First-principles data

We ran r2SCAN meta-GGA on Zr5SiSb3 (P63/mcm) (no spin) and found that its V/N is 21.0 Å³/atom.
When Sr2Pt2BBr2 (I4/mmm) is calculated with r2SCAN meta-GGA, the V/N is 24.0 Å³/atom.